DFT results

Q: What does r2SCAN meta-GGA give for S substituting for Ru at the Σ9 (221)[1$\bar{1}$0] symmetric tilt grain boundary in CsCl-type RuAl (A = 0.80 nm² per solute) (remark: not checked against measurements; the solute relaxes over 1 Å off that site)?
A: The segregation energy from a substitutional site in bulk RuAl (negative if bound) (most stable site) is -1.92 eV.